## a-HfO2 functionalized with OH at 6.7 groups/nm², surface Hf atom (bonded to 7 O, and to F of the adsorbate; 4.4 Å below the adsorbate-free surface's top heavy atom; one of 2 alike) beside reacted XeF2 (split into Xe (with no bond to the surface) and 2 × F (on Hf)), θ = 0.84 nm⁻²
r²SCAN+rVV10 results
remark: one small patch, and a learned potential made the glass; other products may be lower
smallest bonded Hf–O distance: 1.99 Å
longest Hf–O bond: 2.29 Å
r(Hf_surf–F_ads): 2.28 Å